Computed values

With LMBJ, we obtain for Ba₂SnPbO₆ in C2/m (+1% uniaxial strain along [100]) a computed direct gap Eg,dir of 1.313 eV. Calculations on MnCo₂Ge in Fm-3m (+1.6% uniaxial strain along [111]) with HSE yield an average volume per atom of 11.9 Å^3/atom. With GGA-PBEsol, we obtain for SrZnSO5 in C2/c (remark: without LO-TO splitting) a maximum zone-center phonon frequency (no LO-TO splitting) of 784 cm⁻¹. With PET-OMat-S (machine-learned potential), we obtain for CsMgBiBr6 in P312 (remark: without LO-TO splitting) a maximum zone-center phonon frequency (no LO-TO splitting) of 225 cm⁻¹. With r²SCAN, we obtain for Zn₂La₂CuAgP₄ in Cm a ρ of 5.798 g/cm^3, an average nearest-neighbour interatomic distance of 2.548 Å, a cell parameter a of 15.40 Å, a b of 4.125 Å, a c of 7.156 Å and a ∠(a, c) of the conventional cell of 117.5 deg. With r²SCAN, we obtain for SrCaNBr in P6₃mc (on the lattice of SrCaNI) (remark: without LO-TO splitting) a maximum zone-center phonon frequency (no LO-TO splitting) of 434 cm⁻¹. Calculations on V₂WTa₂ in R-3m (on the lattice of V2WMo2) with LDA yield a density of states within about 0.2 eV of the Fermi energy of 1.177 states/eV per atom. Calculations on CdNbIr₂ in P4/mmm with BEEF-vdW yield a heat of formation of -0.27 eV atom⁻¹. With HSE, we obtain for LiAgGa₂S₄ in I-42m (+1.2% biaxial strain in the (001) plane) a computed Eg of 2.49 eV. Calculations on LuAuSi in P6₃mc with GGA-PBEsol (remark: doubtful) yield a 300 K lattice-scattering resistivity in the basal plane of 57.13 micro-ohm cm, a c-axis ρe-ph at 300 K of 178.4 micro-ohm cm, an electron-phonon coupling constant λ of 0.260 and a mean free path le of conduction electrons at 300 K of 22.30 nm. Calculations on InGa₅P₆ in P31m with GGA-PBEsol yield a vt (polycrystal) of 3.334 km/s and a Debye temperature from elastic wave velocities of 400.3 K. With GGA-PBEsol, we obtain for CaZn₃O₄ in R-3m a static dielectric constant ε0 of 25.4.